DFT results

When the gas-phase dissociative ionization e⁻ + ReO2(OMe) → ReO2 + OCH3⁺ (rearranged) + 2 e⁻ is calculated with r2SCAN-D4//ωB97X-D3(BJ) (remark: not checked against measurements), the thermochemical threshold at 0 K is 12.15 eV.
When the recoil ejection of GeH2 from the surface of H-terminated Si0.5Ge0.5(100)-(2×1) (one H per dimer atom) after addition of 0.8 HF per nm² (kick along the outward normal to the group GeH2 as a whole, which has 1 Ge-Si and 1 Ge-Ge bonds to the surface and whose Ge lies 1.38 Å below the highest atom, 1.22 nm² cell at 0 K) is calculated with HSE06 on r2SCAN geometries (remark: not checked against measurements), the frozen-fragment dissociation energy for loss of neutral GeH2 is 4.32 eV.
When a Ga atom (neighbours O at 1.81, 1.85 and 1.91 Å; nearest metal In at 3.09 Å; 2.0 Å from the defect) with the most spin in its sphere at an O vacancy (charge +1; the missing O was bonded to 2 In and 1 Ga; nearest metals Ga at 2.0 Å, In at 2.3 Å, In at 2.7 Å, Zn at 3.6 Å and Ga at 3.8 Å) in amorphous mixed oxide of indium, gallium and zinc in the atomic proportions 10:1:1 is calculated with HSE06 on r2SCAN geometries (remark: a learned potential made the glass; this form is never the stable one in HSE06), the site-projected s spin magnetisation (PAW sphere) is 0.093 electrons, the on-site p spin magnetisation within the PAW radius is 0.098 electrons and the l = 2 spin population in the atom's PAW augmentation sphere is 0.009 electrons.
When a Ga atom (bonded to 4 O at 1.81 to 1.89 Å) in amorphous mixed oxide of indium, gallium and zinc in the atomic proportions 2:1:2 (defect-free quenched configuration #4) is calculated with r2SCAN with semicore states (remark: such values missed their lab check; a learned potential made the glass), the ⁷¹Ga quadrupolar coupling constant C_Q is -8.7 MHz.